[r²SCAN on r²SCAN+rVV10 geometries] hydrogenated amorphous silicon-carbon alloy (a-SiC:H) with 42 at.% H (model composition Si₄₀C₄₄H₆₀), reaction Si-CH3 + NH3 → Si-NH2 + CH4 of one molecule with one Si-CH3 bond, at one 1.87 Å bond picked for a low transition state, with the attacked Si bonded to 1 H and 3 C, and the leaving C to 3 H and 1 Si at angles of 107°, 112° and 114° to the bond (remark: the same calculation in r2SCAN+rVV10 missed its lab check on reaction energies; the glass is a bond-switching model): E(reacted glass) + E(gas-phase by-product) − E(pristine glass) − E(gas-phase reactant) = -0.68 eV
[RPBE//r²SCAN+rVV10] H-covered 4H-SiC(0001) with bilayer steps, apart from the reacting sites, reaction H2(g) + Cl* → H* + HCl(g) (exchange with a surface group; the two bonds swap partners) at a surface C atom at a step's edge, C-H at a neighbouring site, 2.62 nm² periodic surface cell (remark: not checked against measurements; other bonds change too): reaction energy ΔE, separated reactants → separated products = -1.49 eV, reaction energy to the adsorbed product state, referenced to the separated reactants, before desorption = -1.45 eV, product desorption energy = -0.04 eV
[r²SCAN+rVV10//rev-vdW-DF2] dissociation of adsorbed CF into C* and F* on Co(0001) (remark: not checked against measurements): reaction energy at infinite separation of the adsorbed species = -0.42 eV
[optB88-vdW//rev-vdW-DF2] reaction cyclo[C(CH2CH3)(SiH3)CHCHCHCH]* → cyclo[C(CH2CH3)(SiH2)CHCHCHCH]* + H* on Ni/Si-terminated NiSi(010) (axes b < a < c) (remark: not checked against measurements): reaction energy at infinite separation of the adsorbed species = -0.51 eV
[rev-vdW-DF2//r²SCAN+rVV10] Si(100)(2×1) with two H atoms per dimer (one on each Si), etch step (*Si)2SiH2 → the surface without it + SiH2(g) (SiH2 leaving; once the site has reacted with 1 H2), simulation box with 1.18 nm² in-plane area (remark: r2SCAN+rVV10 missed its lab check on desorption): energy of reaction to form the isolated products = 4.41 eV
[rev-vdW-DF2] SiH₃Br* → SiH₃* + Br* on Mo(111) (remark: not checked against measurements): reaction energy at infinite separation of the adsorbed species = -2.17 eV
[r²SCAN+rVV10] a-SiO₂ slab with 4.1 surface OH per nm², reaction [C2H3O2]* + Ti(NMe2)4 → NMe2* + [C2H3O2]Ti(NMe2)3 (Ti(NMe2)4 = tetrakis(dimethylamido)titanium) at a full inhibitor layer of acetic acid (bound by AcOH + OH* → C2H3O2* + H2O; 3.4 per nm²), 1.45 nm² of surface per supercell (remark: not checked against measurements; one patch of a glass that a learned potential made; the slab has a lower form): reaction energy before product desorption, relative to the separated reactants = -0.20 eV
[optB88-vdW//rev-vdW-DF2] the reaction CHCHCCHCHCHC* → CCHCHCHC* + C2H2* on Rh(111) (remark: not checked against measurements): reaction energy at infinite separation of the adsorbed species = -0.03 eV
[optB88-vdW//r²SCAN+rVV10] amorphous Si₃N₄ with 4.3×10¹⁴ cm⁻² NH₂ and 4.3×10¹⁴ cm⁻² NH, reaction N-H* + HfCl4 → N-HfCl3* + HCl at a full inhibitor layer of butyltrihydroxysilane (bound by Si(nBu)(OH)3 + NH2* → SiC4H11O3* + NH3; 3.4 per nm²), less one molecule per cell,, 1.16 nm² of surface per supercell (remark: not checked against measurements; its edge-sharing tetrahedra may be unusually reactive; one patch of a glass that a learned potential made; the reference layer relaxed to a lower form; the separated products may be too high; the slab has a lower form): overall reaction energy, separated reactants to separated products = 0.60 eV
[rev-vdW-DF2] reaction Ru(C6H6)(chd)* + O* → Ru(C6H6)* + cyclo[CH(O)CH2CH2CHCHCH]* on Ru(10-15), chd: 1,3-cyclohexadiene (remark: this method puts whole depositions too far uphill): reaction energy at infinite separation of the adsorbed species = -0.80 eV
[r²SCAN+rVV10//rev-vdW-DF2] RhCl(PF₃)(ads) → Rh(PF₃)(ads) + Cl(ads) on RhAl(110) with mixed Al/Rh termination (remark: this method puts whole depositions too far uphill): reaction energy at infinite separation of the adsorbed species = 0.15 eV
[optB88-vdW//rev-vdW-DF2] reaction cyclo[CCHCHCHCH]* → cyclo[CCCHCHCH]* + H* on Si-terminated ZrSi2(021) (axes c < a < b) (remark: not checked against measurements): reaction energy at infinite separation of the adsorbed species = -0.27 eV
[r²SCAN+rVV10] borophosphosilicate glass (BPSG) with 3 B and 2 P atoms per 14 Si atoms (Si₂₈B₆P₄O₇₅ cell), reaction B-O + HF → B-F + H-O of one molecule with one B-O bond, lowest identified by screening such bonds (remark: this method missed its lab check on reaction energies; the glass is a bond-switching model; the attacked bond doesn't fully break): reaction energy relative to the gas-phase molecule and the pristine glass (negative = exothermic) = -1.16 eV
[optB88-vdW//rev-vdW-DF2] surface reaction SiCl₃F(a) → SiCl₂F(a) + Cl(a) on the Si termination of hexagonal MoSi₂(101̄1) (remark: not checked against measurements): reaction energy at infinite separation of the adsorbed species = -0.77 eV
[rev-vdW-DF2//r²SCAN+rVV10] H-precovered GaN(0001), reaction site excepted, reaction NH2* + H* → NH3(g) (recombinative desorption) at two neighbouring top atoms (Ga-NH2 and Ga-H), 75% H coverage of the top-layer atoms, lateral cell area 1.05 nm² (remark: not checked against measurements; the surface rearranged as it relaxed): reaction energy ΔE_r to the isolated products = 2.64 eV, ΔE_rxn (adsorbed products, before desorption) = 0.96 eV, product desorption energy = 1.68 eV
[optB88-vdW//rev-vdW-DF2] reaction CH₂CC* + O* → CHCC* + OH* on the W(110) surface (remark: not checked against measurements): reaction energy at infinite separation of the adsorbed species = 1.09 eV